First-principles data

At the r2SCAN+rVV10 level, monoclinic Na3TlPa2Te6 (C2/m) shows a volume per atom of 33.4 Å³ per atom.
According to r2SCAN, Mg11Ir2 (I-43m) has a DOS at E_F with SOC of 0.42 per eV per atom and a cohesive energy per atom with spin-orbit coupling (SOC) of 2.66 eV/atom.
At the r2SCAN level, monoclinic LiAlCl4 (P2_1/c) shows an elastic constant C46 of -0.1 GPa.
According to r2SCAN, orthorhombic BaCuSn4 (Cmcm) has an absorption cross section per unit volume of a small sphere in water from 400 to 700 nm of 14 μm²/μm³ and an absorption cross section per unit volume of a small sphere in water from 700 to 1350 nm of 3.1 μm²/μm³.
At the r2SCAN level, Ca3PbS4 (Pmmm) shows an average QTAIM atomic volume of Ca of 13.6 Å³, an average QTAIM atomic volume of Pb of 23.5 Å³ and an average QTAIM atomic volume of S of 32.2 Å³.
According to r2SCAN, tetragonal BaLa4Al5 (P4/mmm) has an Im ε_inter at ħω = 0.5 eV of 28, an Im ε_inter at ħω = 0.75 eV of 24, an Im ε_inter at ħω = 1 eV of 36, an Im ε_inter at ħω = 1.25 eV of 42, an Im ε_inter at ħω = 1.5 eV of 38 and an Im ε_inter at ħω = 2 eV of 22.
According to r2SCAN, orthorhombic URhSi (Pnma) has an elastic constant C44 of 64.9 GPa, an elastic constant C55 of 70.6 GPa and an elastic constant C66 of 87.7 GPa.
According to r2SCAN, monoclinic Sc2Cr2C3 (C2/m) has a perceptual lightness L* of 76, an a* coordinate in CIELAB color space of -3, a yellowness (b*) of 6 and a CIE 1976 a,b chroma of 7.